r2SCAN meta-GGA run on Nb5O10Rb2Zr2 (No. 139), (001) face finished: work function = 1.39 eV
r2SCAN meta-GGA run on Mg17Cd12 (I-43m), (100) surface finished: work function = 3.78 eV